First-principles data

Task: estimate the PBEsol result for CdPb$_{4}$Se$_{5}$ [I4/mmm, No. 139] (remark: doubtful: the gap is so narrow that the bands may be inverted).
Answer: electron band mass 0.20 m_e

Q: What does WC give for Cd$_{4}$S$_{5}$Zn [R3m, No. 160]?
A: The electron band mass is 0.12 m_e.

Task: estimate the HSE06+D3(BJ) result for C16H12N2O8PtS4 [P-1] (at 8 GPa).
Answer: electron band mass 1.00 m_e

Q: What does HSE06 give for CrInO$_{4}$ [P$\bar{3}$m1, No. 164] (on the lattice of MoInO4)?
A: The electron band mass is 2.85 m_e.

Q: What does PBEsol give for O$_{6}$TaYZr [P$\bar{3}$1c, No. 163]?
A: The electron band mass is 1.17 m_e.

Task: estimate the HISS result for C8H6N2O2S4 [P-1].
Answer: electron band mass 1.10 m_e

Task: estimate the PBEsol+U+D4 result for OSeZn$_{2}$ [P$\bar{4}$m2, No. 115].
Answer: electron band mass 0.09 m_e

Q: What does r²SCAN+D3(BJ) give for orthorhombic lead(II) oxide (at 0.5 GPa)?
A: The electron band mass is 0.33 m_e.

Q: What does GFN1-xTB (tight binding) give for WSe2 [P-6m2] (remark: doubtful: it relaxed to a cell whose proportions differ from the given one's by over 8%)?
A: The electron band mass is 0.61 m_e.

Q: What does SCAN+rVV10 give for tin monoxide [Pca2$_{1}$, No. 29] (+1.5% uniaxial strain along [100])?
A: The electron band mass is 0.50 m_e.

Q: What does PBEsol give for ClCsO$_{6}$Pd [P312, No. 149]?
A: The electron band mass is 1.84 m_e.

Task: estimate the PBEsol result for HOY [F$\bar{4}$3m, No. 216] (on the lattice of LaOH).
Answer: electron band mass 0.64 m_e

Task: estimate the HSE06 result for GeMn$_{2}$Se$_{4}$ [I$\bar{4}$2m, No. 121].
Answer: electron band mass 0.60 m_e

Q: What does TPSS give for Ag$_{2}$O$_{3}$SeSiSr [P1, No. 1]?
A: The electron band mass is 0.24 m_e.

Task: estimate the r²SCAN+rVV10 result for orthorhombic cesium lead bromide (-0.5% biaxial strain in the (010) plane).
Answer: electron band mass 0.70 m_e

Q: What does PBEsol give for Mg3N2 [P-3m1] (+3% biaxial strain in the (11-20) plane, other dimensions held)?
A: The electron band mass is 0.15 m_e.